Simulation summary

Crystal & Functional & Remark & Result \\
\hline
a single Cu adatom on Cu(111) with Pd in a quarter of its top layer & transition-state theory on PBEsol with r2SCAN+rVV10's prefactor & not checked against measurements; the added element's arrangement is assumed & rate per path of hopping in the easiest direction (25 °C) 3.5e+09 s⁻¹; rate per path of hopping in the easiest direction (100 °C) 1.3e+10 s⁻¹; rate per path of hopping in the easiest direction (250 °C) 5.3e+10 s⁻¹ \\
a single Mo adatom on Ru(0001) with Au in a quarter of its top layer & transition-state theory on RPBE with r2SCAN+rVV10's prefactor & not checked against measurements; the added element's arrangement is assumed & rate per path of hopping in the easiest direction (25 °C) 4.3e-18 s⁻¹; rate per path of hopping in the easiest direction (100 °C) 4.8e-12 s⁻¹; rate per path of hopping in the easiest direction (250 °C) 3.7e-05 s⁻¹; rate per path of hopping in the easiest direction (400 °C) 0.25 s⁻¹ \\